Calculations on Pb2CSn [Ama2] with DFT-r2SCAN yield a lattice parameter a of 3.683 Å, a b of 10.69 Å, a unit-cell edge length c of 10.66 Å, a crystallographic density Dx of 8.629 g/cc, an average nearest-neighbor distance ⟨dNN⟩ of 2.224 Å and a shortest center-to-vertex distance in the Sn coordination polyhedron of 2.142 Å.